First-principles data

PBE gives Cr6Fe16Si7 (space group Fm-3m) a largest local spin magnetic moment μ_spin of 1.850 μ_B.
r2SCAN gives tetragonal CrMoSr₃O₇ (space group #107) a largest local spin magnetic moment μ_spin of 2.750 μ_B.
PBE+U gives hexagonal FeLi₈O₅F (space group #173) a largest local spin magnetic moment μ_spin of 4.170 μ_B.
PBE+U gives tetragonal Mn₂NiLa₄O₁₀ (space group #139) a largest local spin magnetic moment μ_spin of 3.980 μ_B.
r2SCAN predicts that monoclinic Ti₄Cr₂O₁₁ (space group #12) has a largest local spin magnetic moment μ_spin of 3.030 μ_B.
HSE03 gives Cu2FeSnS4 (space group Fmm2) a largest local spin magnetic moment μ_spin of 3.403 μ_B.
HSEsol gives tetragonal Al₂TiLaO₆ (space group #121) (P = 1.5 GPa) a largest local spin magnetic moment μ_spin of 0.747 μ_B.
PBE+U predicts that hexagonal Ni₂CuAgO₄ (space group #194) has a largest local spin magnetic moment μ_spin of 1.550 μ_B.
PBE+U predicts that rhombohedral Al₆AgEu₂Si₄ (space group #166) has a largest local spin magnetic moment μ_spin of 6.720 μ_B.
PBEsol+U gives MgCo7O8 (space group P3m1) (+1.5% uniaxial strain along [0001], other dimensions held) (remark: not the ground state) a largest local spin magnetic moment μ_spin of 2.748 μ_B.
r2SCAN gives tetragonal Cr₂CoSr₂O₆ (space group #139) a largest local spin magnetic moment μ_spin of 3.470 μ_B.
vdW-DF-C09 predicts that orthorhombic Cr₂MgO₄ (space group #36) has a largest local spin magnetic moment μ_spin of 2.596 μ_B. As measured, Cr2MgO4 (phase not stated) has an ordered moment of 2.63 μB (for Cr, 4.2 K).
revPBE gives Ba3Mn2O8 (space group R-3m) a largest local spin magnetic moment μ_spin of 1.582 μ_B.
RPBE predicts that rhombohedral MnGeO₃ (space group #161) (-3.6% equibiaxial strain in (0001)) has a largest local spin magnetic moment μ_spin of 4.370 μ_B. As measured, unstrained MnGeO3 (orthopyroxene (enstatite type), Pbca) has an ordered moment of 4.37 μB (for Mn, 1.1 K, first Mn sublattice, neutron diffraction).
PBEsol gives Li7Mn4CoO12 (space group C2) (remark: not the ground state) a largest local spin magnetic moment μ_spin of 3.055 μ_B.
PBE+U predicts that orthorhombic Gd₂S₂Se (space group #62) has a largest local spin magnetic moment μ_spin of 6.870 μ_B.